First-principles data

At the r2SCAN+rVV10 and r2SCAN level, orthorhombic BaGa2Se2S2 [Cccm] shows an electron Fröhlich coupling constant of 1.25, a binding energy of the electron polaron of 34 meV, a polaron-renormalized electron effective mass of 0.52 m0, a hole Fröhlich parameter αh of 1.95, a binding energy of the hole polaron of 55 meV and a m_pol (holes) of 1.4 m0.